Computed values

r2SCAN+rVV10 predicts that AgCu(CN)2 (space group R-3m) has a calculated energy gap of 2.70 eV.
r2SCAN meta-GGA gives Ti2CrC2N (space group P-3m1) a formation energy from the elements of -0.98 eV/atom.
r2SCAN meta-GGA gives GdPb8Ge (space group Cmcm) a volume of 29.5 Å³/atom.
r2SCAN meta-GGA predicts that Ti6Mn7H2 (space group C2/m) has a volume of 13.1 Å³/atom.
HSE06 hybrid DFT predicts that TlScMo2O8 (space group P-3m1) has a calculated direct gap E_g^dir of 4.84 eV.
DFT (PBE) predicts that TlAlI4 (space group P2_1) has a mass per unit volume of 3.87 g/cm³, a decomposition energy (negative if stable) of -53 meV atom⁻¹ and a cohesive energy per atom of 2.51 eV/atom.
the RPA on formation and cohesion (on PBEsol's orbitals) gives CsCl-type RhIn (space group Pm-3m) (remark: from fcc In) a formation energy in the random phase approximation of -0.50 eV/atom.
DFT (PBEsol) gives Th2GeO6 (space group Ccce) a net magnetization of 0.00 Bohr magnetons per atom.
HSE06 hybrid DFT gives LiTaF6 (space group P42/m) a calculated energy gap of 8.41 eV.
PBEsol+DMFT at 600 K, paramagnetic predicts that K2AgCuF6 (space group Fm-3m) (double counting: following, kelvin: 600) has a DMFT gap in the paramagnetic phase of 3.9 eV, a maximum persistent local magnetic moment along one axis in the paramagnetic state (DMFT) of 0.9 μ_B and a maximum DMFT instantaneous local moment √⟨m_z²⟩ of 0.97 μ_B.
DFT (PBE) predicts that BiBO2F2 (space group P3_121) has a mass per unit volume of 5.42 g/cm³, a decomposition energy (negative if stable) of 142 meV atom⁻¹ and a cohesive energy per atom of 5.02 eV/atom.
HSE06 hybrid DFT gives Pb2MgF6 (space group I4/mmm) a calculated energy gap of 6.12 eV.
r2SCAN+rVV10 gives calcium lanthanum sulfide (space group I-42d) a mass per unit volume of 4.55 g/cm³, a decomposition energy (negative if stable) of 6 meV atom⁻¹ and a cohesive energy per atom of 5.80 eV/atom. Measurements on CaLa2S4 (Th3P4 type, I-43d) find a density of 4.52 g/cm³ (X-ray).
r2SCAN+rVV10 gives K2Na2PdSe4 (space group Cmmm) a mass per unit volume of 3.87 g/cm³, a decomposition energy (negative if stable) of 57 meV atom⁻¹ and a cohesive energy per atom of 3.12 eV/atom.
r2SCAN meta-GGA predicts that Mg3Fe2H14 (space group P-3) has a net magnetization of 0.00 Bohr magnetons per atom.
r2SCAN meta-GGA predicts that TiVO(PO4) (space group C2/c) has a net magnetization of 0.00 Bohr magnetons per atom.
r2SCAN+U gives Mn2FeO3 (space group Immm) a maximum atomic magnetic moment μ_max of 4.22 μ_B, a μ_0M of 0.00 T and a lowest energy among non-FM spin configurations, referenced to FM of -62 meV per magnetic atom.
the learned potential PET-OMATPES, at its own relaxed structure and not DFT's gives Na2NiTe2 (space group Ibam) a MLIP-relaxed volume of 26.84 Å³/atom, an E_f (MLIP energies, MLIP-relaxed geometries) of -0.679 eV/atom and a ΔE_MLIP vs. competing phases (all phases MLIP-relaxed) of 86 meV atom⁻¹.
HSE06 hybrid DFT gives RaAl2Se4 (space group I422) a calculated energy gap of 4.09 eV.
a constant relaxation time in r2SCAN with spin-orbit coupling predicts that Rb2CuSb (space group Cmcm) (temperature: 300, doping: 18) has a thermoelectric power from the band structure alone at an electron density of 10¹⁸ cm⁻³ and 300 K of -409 μV K⁻¹ and a Seebeck coefficient at room temperature and a hole concentration of 10¹⁸ cm⁻³ in the constant relaxation time approximation of 683 μV K⁻¹.
PBE+U gives Tl3Fe2Cl9 (space group P-3m1) a mass per unit volume of 4.60 g/cm³.
r2SCAN+rVV10 predicts that MgMnSbF7 (space group P1) has a formation energy from the elements of -3.00 eV/atom.
r2SCAN+rVV10 gives NiCoTe4 (space group P2/m) a volume of 22.7 Å³/atom.
r2SCAN+rVV10 gives OsOCl3 (space group P4_2/mnm) a mass per unit volume of 5.03 g/cm³, a decomposition energy (negative if stable) of -32 meV atom⁻¹ and a cohesive energy per atom of 3.89 eV/atom.